DFT results

LC-ωPBE-D3(BJ)/SMD//B3LYP-D4 gives the aqueous oxidation of the Si-Si bond of Si(SiH3)2(OH)-SiH3 (a cluster model of silicon) by HO2⁻ (3 further explicit waters, etchant at 1 mol/L, multistep oxidation) (remark: this method missed its lab check; the change with temperature is unreliable) a decadic logarithm of the Eyring–Polanyi rate per bond in s⁻¹ at 80 °C with etchant at 1 mol dm⁻³ of 4.8.
CCSD(T)//ωB97X-D3(BJ) gives bond scission in a free TeH(SH) molecule to form TeH and SH (remark: not checked against measurements) a D_0 of 2.07 eV.
r2SCAN ΔSCF on HSE06 geometries gives a Ge atom (bonded to 2 Si at 2.39 to 2.46 Å and 1 Ge at 2.53 Å; 0.0 Å from the defect's centre; 0.3 Å into the Si0.5Ge0.5 from the interface) at a Ge dangling bond (backed by two Si and one Ge) (charge -1; 0.3 Å into the Si0.5Ge0.5 from the interface) in a stack of SiO<sub>2</sub>/relaxed Si<sub>0.5</sub>Ge<sub>0.5</sub>(001) (remark: atoms' shifts narrowly missed their lab check; one small model of the interface; the alloy is an ordered stand-in) a Ge 2p chemical shift relative to the same atom in the absence of the defect of -1.50 eV.
LAK on r2SCAN geometries gives an O atom (neighbours Ga at 1.96 Å (which has 5 O), In at 2.08 Å (4 O), Zn at 2.24 Å (5 O), In at 2.26 Å (6 O); 3.51 Å from the defect) at an O vacancy (charge +1; the missing O was bonded to 2 In and 1 Ga; nearest metals In at 2.0 Å, In at 2.1 Å, Ga at 2.3 Å, Ga at 3.5 Å and In at 3.8 Å) in amorphous InGaZnO<sub>4</sub> cooled from the melt at 270 K/ps (remark: a learned potential made the glass; this form is never the stable one in HSE06) a local s spin magnetization inside the PAW sphere of 0.006 electrons and a n<sub>p</sub>↑ − n<sub>p</sub>↓ within the atomic PAW sphere of 0.088 electrons.
DFT-PBEsol gives LuNi<sub>2</sub>Ge<sub>2</sub> (I4/mmm, No. 139) (remark: not checked against measurements) a Fermi surface area (both spin channels included) of 29.3 Å⁻², a ⟨v<sub>F</sub>⟩ of 5.28 ×10⁵ m/s and a Fermi-level DOS per atom of 0.644 states/(eV atom).
HSE06 on r2SCAN geometries gives an O atom (bonded to 3 In; 3.57 Å from the defect) at an O vacancy holding one H (charge -1; as H on metal; the missing O was bonded to 2 In and 1 Ga; nearest metals In at 2.0 Å, In at 2.3 Å, Ga at 2.4 Å, Ga at 3.0 Å and Zn at 3.5 Å) in amorphous In-Ga-Zn-O (In:Ga:Zn = 3:1:2) (remark: such values missed their lab check; a learned potential made the glass; metals trap two of the electrons, and in HSE06 such forms are almost never as stable as charge +1) a C_Q(¹⁷O) of 6.12 MHz.
HSE06-D3(BJ)//r2SCAN+rVV10 gives the reaction N-H* + Ru(cymene)(chd) → N-Ru(cymene)(chd·H)* (Ru(cymene)(chd) = (1,3-cyclohexadiene)(p-cymene)ruthenium) on AlN(0001) fully covered by NH<sub>2</sub> and NH<sub>3</sub> in a 3:1 ratio, one per top Al site (surface cell area 1.00 nm²) (remark: not checked against measurements; includes a surface proton's move; the polar slab has an unscreened field) a reaction energy from the separated reactants to the adsorbed products, with the surface annealed of 0.48 eV.
LAK on r2SCAN geometries predicts that an O atom (neighbours Zn at 1.94 Å (which has 4 O), Zn at 1.94 Å (3 O), In at 2.28 Å (5 O), In at 2.35 Å (6 O); 2.55 Å from the defect) at an O vacancy (charge +1; the missing O was bonded to 4 Zn; nearest metals Zn at 1.9 Å, Zn at 1.9 Å, Zn at 2.0 Å, Zn at 2.4 Å and Zn at 3.4 Å) in amorphous oxide of In and Zn in the atomic ratio 1:2 (remark: not checked against measurements; a learned potential made the glass; it may ionize in a larger cell; this form is never the stable one in HSE06) has a ¹⁷O isotropic hyperfine coupling constant of -48.6 MHz, a principal ¹⁷O HFCC (smallest in magnitude) of -39.5 MHz, an intermediate-magnitude principal value of the ¹⁷O hyperfine tensor of -39.8 MHz and a largest-magnitude ¹⁷O A-tensor principal component of -66.5 MHz.